F⁻ attack on a Si(OH)3-NHSi(CH3)3 cluster representing SiCN with Si–N bond rupture in aqueous medium, associative pathway, 3 additional explicit waters, etchant concentration 1 mol/L
functional: ωB97M-V/C-PCM//B3LYP-D4
remark: this method missed its lab check; in ωB97M-V/SMD it lies below a neighboring minimum, so is no barrier from that side
Gibbs free energy of the first transition state (Si-F bond formation) relative to the separated reactants at 25 °C: 48.0 kJ mol⁻¹

the aqueous cleavage of the Ge-Sn bond of GeH3-SnH3 (a cluster model of GeSn) by HF2⁻, 3 further explicit waters, etchant at 1 mol/L, direct path with no adduct
functional: ωB97M-V/C-PCM//B3LYP-D4
remark: this method missed its lab check; no saddle was found, so a constrained structure stands in for it
ΔG‡ of the first step (concerted Ge–F formation and Ge–Sn cleavage) measured from the separated reactants at 25 °C: 125.0 kJ mol⁻¹
ΔG of TS2 vs. separated reactants (Ge–O formation, 25 °C): 124.0 kJ mol⁻¹

aqueous cleavage of the Si-N bond of Si(NHSiH3)2F-NHSiH3 (a cluster model of silicon nitride) by H2O2 (keeping its O-O bond), associative pathway, 3 additional explicit waters, etchant concentration 1 mol/L
functional: PBE0-D3(BJ)/SMD//B3LYP-D4
remark: this method missed its lab check; in ωB97M-V/SMD it lies below a neighboring minimum, so is no barrier from that side
G(TS1) − G(separated reactants) for Si–O bond formation with H transfer at 25 °C: 58.6 kJ mol⁻¹
G_rel of the 2nd TS (H transfer, 25 °C, reference: reactants at infinite separation): 58.1 kJ mol⁻¹

Si-Br hydrolysis of Si(SiH3)3-Br by H2O (halogen-etched Si cluster model, aqueous), neat H₂O, associative path, 3 added explicit H₂O
functional: DLPNO-CCSD(T)/CBS//B3LYP-D4 plus ωB97M-V/SMD solvation
remark: this method missed its lab check; no saddle was found, so a constrained structure stands in for it
Gibbs free energy of the first transition state (Si-O bond formation) relative to the separated reactants at 25 °C: 25.7 kJ mol⁻¹

Ge–Ge bond scission in the Ge model cluster Ge(OH)3–GeH3 by F⁻(aq), associative pathway, 3 additional explicit waters, etchant concentration 1 mol/L
functional: ωB97M-V/C-PCM//B3LYP-D4
remark: this method missed its lab check; in ωB97M-V/SMD it lies below a neighboring minimum, so is no barrier from that side
Gibbs free energy of the first transition state (Ge-F bond formation) relative to the separated reactants at 25 °C: 23.2 kJ mol⁻¹

aqueous-phase silicon–germanium bond oxidation of Si(OSiH3)3-GeH3 (a model cluster for SiGe covered by its native oxide) with H2O2 as the oxidant, 1 M etchant, +3 explicit H2O, multi-step oxidation
functional: PBE0-D3(BJ)/SMD//B3LYP-D4
remark: this method missed its lab check; in ωB97M-V/SMD it lies below a neighboring minimum, so is no barrier from that side
ΔG_TS1 vs. isolated reactants (Si–O bond making plus 4 H transfers, T = 25 °C): 98.4 kJ mol⁻¹

cleavage of the Ge–Si bond by aqueous OH⁻ in the GeHF2-SiH3 cluster model of SiGe, associative pathway, 3 additional explicit waters, etchant concentration 1 mol/L
functional: ωB97M-V/C-PCM//B3LYP-D4
remark: this method missed its lab check; no saddle was found, so a constrained structure stands in for it; in ωB97M-V/SMD it lies below a neighboring minimum, so is no barrier from that side
Gibbs free energy of the first transition state (Ge-O bond formation) relative to the separated reactants at 25 °C: 34.4 kJ mol⁻¹

hydrolysis of the Si–O bond in the SiO2 cluster model SiF3-OSi(OH)F2 by H2O in aqueous solution, neat H₂O, associative path, 3 added explicit H₂O
functional: PBE0-D3(BJ)/SMD//B3LYP-D4
remark: this method missed its lab check; no saddle was found, so a constrained structure stands in for it; in ωB97M-V/SMD it lies below a neighboring minimum, so is no barrier from that side
Gibbs free energy of the first transition state (Si-O bond formation) relative to the separated reactants at 25 °C: 7.8 kJ mol⁻¹

aqueous HO2⁻ etch step that breaks the Si-O bond of the SiO2 model cluster SiF3-OSiH3 but not the etchant's O-O bond, associative pathway, 3 additional explicit waters, etchant concentration 1 mol/L
functional: r2SCAN-D4/SMD//B3LYP-D4
remark: this method missed its lab check; no saddle was found, so a constrained structure stands in for it; in ωB97M-V/SMD it lies below a neighboring minimum, so is no barrier from that side
Gibbs free energy of the first transition state (Si-O bond formation) relative to the separated reactants at 25 °C: 15.0 kJ mol⁻¹

Si–N bond rupture upon NH3 attack on the silicon nitride model compound SiF3-NHSiH3 in aqueous media, associative pathway, 3 additional explicit waters, etchant concentration 1 mol/L
functional: ωB97M-V/C-PCM//B3LYP-D4
remark: this method missed its lab check; no saddle was found, so a constrained structure stands in for it; in ωB97M-V/SMD it lies below a neighboring minimum, so is no barrier from that side
G(TS1) − G(separated reactants) for Si–O bond formation with H transfer at 25 °C: 28.8 kJ mol⁻¹

wet-etch step in which aqueous OH⁻ breaks the Ge-Si bond of Ge(OSiH3)3-SiH3 (cluster model for SiGe with native oxide on top), associative pathway, 3 additional explicit waters, etchant concentration 1 mol/L
functional: r2SCAN-D4/SMD//B3LYP-D4
remark: this method missed its lab check; in ωB97M-V/SMD it lies below a neighboring minimum, so is no barrier from that side
G(TS1) − G(separated reactants) for Ge–O bond formation with H transfer at 25 °C: 28.5 kJ mol⁻¹

Ge–Si bond-breaking step in the wet etching of SiGe (modeled by the GeH2(SiH3)-SiH3 cluster) by aqueous HO2⁻ with retention of the etchant's O–O bond, explicit solvation by 3 extra waters, 1 molar etchant, direct channel, not via an adduct
functional: ωB97M-V/C-PCM//B3LYP-D4
remark: this method missed its lab check; no saddle was found, so a constrained structure stands in for it
ΔG‡ of the first step (concerted Ge–O formation and Ge–Si cleavage) measured from the separated reactants at 25 °C: 111.4 kJ mol⁻¹

aqueous cleavage of the Si-O bond of Si(CH3)3-OSiH3 (a cluster model of a low-k organosilicate) by H2O2 (keeping its O-O bond), associative pathway, 3 additional explicit waters, etchant concentration 1 mol/L
functional: LC-ωPBE-D3(BJ)/SMD//B3LYP-D4
remark: this method missed its lab check; in ωB97M-V/SMD it lies below a neighboring minimum, so is no barrier from that side
ΔG_TS1 vs. isolated reactants (Si–O bond making plus 2 H transfers, T = 25 °C): 139.1 kJ mol⁻¹
ΔG(separated reactants → TS2) for Si–O bond cleavage with 2 transfers of H at 25 °C: 136.8 kJ mol⁻¹

the aqueous oxidation of the Ga-As bond of Ga(OH)2(H2O)-AsH2 (a cluster model of GaAs) by HO2⁻, 3 further explicit waters, etchant at 1 mol/L, multistep oxidation
functional: ωB97M-V/C-PCM//B3LYP-D4
remark: this method missed its lab check; probably too high, as this functional overestimates saddles with a long O-O bond; includes the metal's uptake of water; the metal may hold too few waters
Gibbs energy of the first transition state relative to the separated reactants (As-O forms, O-O breaks and 2 H transfers, 25 °C): 46.9 kJ/mol

F⁻ attack on a GeH(GeH3)(SiH3)-SiH3 cluster representing SiGe with Ge–Si bond rupture in aqueous medium, explicit solvation by 3 extra waters, 1 molar etchant, direct channel, not via an adduct
functional: ωB97M-V/C-PCM//B3LYP-D4
remark: this method missed its lab check; no saddle was found, so a constrained structure stands in for it
ΔG‡ of the first step (concerted Ge–F formation and Ge–Si cleavage) measured from the separated reactants at 25 °C: 169.3 kJ mol⁻¹
ΔG of TS2 vs. separated reactants (Ge–O formation, 25 °C): 179.3 kJ mol⁻¹

cleavage of the Ge–H bond in the SiGe cluster model Ge(SiH3)2(OH)-H by aqueous F⁻, associative pathway, 3 additional explicit waters, etchant concentration 1 mol/L
functional: LC-ωPBE-D3(BJ)/SMD//B3LYP-D4
remark: this method missed its lab check; no saddle was found, so a constrained structure stands in for it
Gibbs free energy of the first transition state (Ge-F bond formation) relative to the separated reactants at 25 °C: 66.0 kJ mol⁻¹

In–N bond cleavage in InCl2(H2O)-NH2 (a cluster model of InN) by HBr in aqueous solution, pathway with the new ligand coordinating to the metal first, 3 additional explicit waters, preformed etchant complex at 1 mol/L
functional: LC-ωPBE-D3(BJ)/SMD//B3LYP-D4
remark: this method missed its lab check; the vibrations don't confirm a saddle; includes the metal's uptake of water; the metal may hold too few waters
Gibbs free energy of the first transition state (In-Br bond formation) relative to the separated reactants at 25 °C: -25.7 kJ mol⁻¹

the aqueous cleavage of the Ge-Ge bond of GeH2F-GeH3 (a cluster model of germanium) by water, 3 further explicit waters, in pure water, associative path
functional: ωB97M-V/C-PCM//B3LYP-D4
remark: this method missed its lab check; in ωB97M-V/SMD it lies below a neighboring minimum, so is no barrier from that side
ΔG_TS1 vs. isolated reactants (Ge–O bond making plus 2 H transfers, T = 25 °C): 90.3 kJ mol⁻¹
ΔG‡ for H transfer via TS3 measured from the separated reactants at 25 °C: 141.2 kJ mol⁻¹

hydrolysis of the Ge-Ge bond in Ge(GeH3)3-GeH3 (a cluster model of germanium) in aqueous solution, microsolvated by 3 additional waters, in pure water, direct adduct-free channel
functional: PBE0-D3(BJ)/SMD//B3LYP-D4
remark: this method missed its lab check; no saddle was found, so a constrained structure stands in for it
Gibbs free energy of TS1 (Ge–O formation, Ge–Ge cleavage and H transfer) relative to the separated reactants at 25 °C: 187.8 kJ mol⁻¹

Ge–Ge bond scission in the Ge model cluster GeF3–GeH3 by F⁻(aq), associative pathway, 3 additional explicit waters, etchant concentration 1 mol/L
functional: ωB97M-V/SMD//B3LYP-D4
remark: this method missed its lab check; no saddle was found, so a constrained structure stands in for it; in ωB97M-V/SMD it lies below a neighboring minimum, so is no barrier from that side
Gibbs free energy of the first transition state (Ge-F bond formation) relative to the separated reactants at 25 °C: 32.9 kJ mol⁻¹

aqueous oxidation of the Si-P bond of SiH2(OH)-PH2 (a cluster model of phosphorus-doped silicon) by H2O2, 1 M etchant, +3 explicit H2O, multi-step oxidation
functional: DLPNO-CCSD(T)/CBS//B3LYP-D4 plus ωB97M-V/SMD solvation
remark: this method missed its lab check; in ωB97M-V/SMD it lies below a neighboring minimum, so is no barrier from that side
G(TS1) − G(separated reactants) for Si–O bond formation with H transfer at 25 °C: 82.7 kJ mol⁻¹

hydrolysis of the Si–Ge bond in the SiGe cluster model Si(GeH3)(OH)2-GeH3 by H2O in aqueous solution, neat H₂O, associative path, 3 added explicit H₂O
functional: PBE0-D3(BJ)/SMD//B3LYP-D4
remark: this method missed its lab check; in ωB97M-V/SMD it lies below a neighboring minimum, so is no barrier from that side
G(TS1) − G(separated reactants) for Si–O bond formation with H transfer at 25 °C: 64.2 kJ mol⁻¹
ΔG‡ for H transfer via TS3 measured from the separated reactants at 25 °C: 41.6 kJ mol⁻¹

attack by H2O2, with retention of its O–O bond, that ruptures the Ge–O bond of a GeCl2(OH)-OGeH3 cluster representing GeO2 in aqueous medium, associative pathway, 3 additional explicit waters, etchant concentration 1 mol/L
functional: LC-ωPBE-D3(BJ)/SMD//B3LYP-D4
remark: this method missed its lab check; in ωB97M-V/SMD it lies below a neighboring minimum, so is no barrier from that side
G(TS1) − G(separated reactants) for Ge–O bond formation with H transfer at 25 °C: 37.2 kJ mol⁻¹
G_rel of the 2nd TS (H transfer, 25 °C, reference: reactants at infinite separation): 45.7 kJ mol⁻¹

the aqueous oxidation of the Si-Ge bond of SiH(GeH3)(OH)-GeH3 (a cluster model of SiGe) by H2O2, 3 further explicit waters, etchant at 1 mol/L, multistep oxidation
functional: ωB97M-V/SMD//B3LYP-D4
remark: this method missed its lab check; in ωB97M-V/SMD it lies below a neighboring minimum, so is no barrier from that side
G(TS1) − G(separated reactants) for Si–O bond formation with H transfer at 25 °C: 73.2 kJ mol⁻¹
G_rel of the 2nd TS (H transfer, 25 °C, reference: reactants at infinite separation): 73.6 kJ mol⁻¹

cleavage of the Si–Si bond in the Si cluster model Si(SiH3)F2-SiH3 by H3PO4 in water, associative pathway, 3 additional explicit waters, etchant concentration 1 mol/L
functional: r2SCAN-D4/SMD//B3LYP-D4
remark: this method missed its lab check; in ωB97M-V/SMD it lies below a neighboring minimum, so is no barrier from that side; the vibrations don't confirm a saddle
Gibbs free energy of the first transition state (Si-O bond formation) relative to the separated reactants at 25 °C: 19.5 kJ mol⁻¹

Ga–As oxidation by H2O2(aq) in GaAs modeled as the Ga(OH)2(H2O)-AsH2 cluster, 1 M etchant, +3 explicit H2O, multi-step oxidation
functional: ωB97M-V/C-PCM//B3LYP-D4
remark: this method missed its lab check; probably too high, as this functional overestimates saddles with a long O-O bond; includes the metal's uptake of water; the metal may hold too few waters
Gibbs energy of the first transition state relative to the separated reactants (As-O forms, O-O breaks and 2 H transfers, 25 °C): 114.2 kJ/mol

attack by H2O2, with retention of its O–O bond, that ruptures the Si–O bond of a Si(OH)3-OSiH3 cluster representing SiO2 in aqueous medium, associative pathway, 3 additional explicit waters, etchant concentration 1 mol/L
functional: ωB97M-V/SMD//B3LYP-D4
remark: this method missed its lab check; in ωB97M-V/SMD it lies below a neighboring minimum, so is no barrier from that side
G(TS1) − G(separated reactants) for Si–O bond formation with H transfer at 25 °C: 69.7 kJ mol⁻¹

splitting of the germanium–oxygen bond in GeH3-OH by an F⁻ ion in water, associative pathway, 3 additional explicit waters, etchant concentration 1 mol/L
functional: ωB97M-V/C-PCM//B3LYP-D4
remark: this method missed its lab check; no saddle was found, so a constrained structure stands in for it
Gibbs free energy of the first transition state (Ge-F bond formation) relative to the separated reactants at 25 °C: 44.7 kJ mol⁻¹
Gibbs free energy of TS2 (Ge–O bond cleavage with H transfer) relative to the separated reactants at 25 °C: 87.4 kJ mol⁻¹

cleavage of the Si–Ge bond by aqueous HF2⁻ in the SiH2(OH)-Ge(SiH3)3 cluster model of SiGe, associative pathway, 3 additional explicit waters, etchant concentration 1 mol/L
functional: LC-ωPBE-D3(BJ)/SMD//B3LYP-D4
remark: this method missed its lab check; no saddle was found, so a constrained structure stands in for it
Gibbs free energy of the first transition state (Si-F bond formation) relative to the separated reactants at 25 °C: 62.9 kJ mol⁻¹

the aqueous cleavage of the Ge-Si bond of Ge(OH)2F-SiH3 (a cluster model of SiGe) by F⁻, 3 further explicit waters, etchant at 1 mol/L, associative path
functional: ωB97M-V/SMD//B3LYP-D4
remark: this method missed its lab check; in ωB97M-V/SMD it lies below a neighboring minimum, so is no barrier from that side
Gibbs free energy of the first transition state (Ge-F bond formation) relative to the separated reactants at 25 °C: 9.0 kJ mol⁻¹
ΔG‡ for H transfer via TS3 measured from the separated reactants at 25 °C: 148.7 kJ mol⁻¹

H2PO4⁻-assisted hydrolysis of the Si–O bond in SiF3-OSi(OH)3 (SiO2 cluster model) in aqueous solution, associative pathway, 3 additional explicit waters, etchant concentration 1 mol/L
functional: r2SCAN-D4/SMD//B3LYP-D4
remark: this method missed its lab check; the vibrations don't confirm a saddle
Gibbs free energy of the first transition state (Si-O bond formation) relative to the separated reactants at 25 °C: 3.3 kJ mol⁻¹

Si–F bond-breaking reaction of SiF3-F with NH3 in water, associative pathway, 3 additional explicit waters, etchant concentration 1 mol/L
functional: DLPNO-CCSD(T)/CBS//B3LYP-D4 plus ωB97M-V/SMD solvation
remark: this method missed its lab check; no saddle was found, so a constrained structure stands in for it; in ωB97M-V/SMD it lies below a neighboring minimum, so is no barrier from that side
ΔG_TS1 vs. isolated reactants (Si–O bond making plus 2 H transfers, T = 25 °C): 32.8 kJ mol⁻¹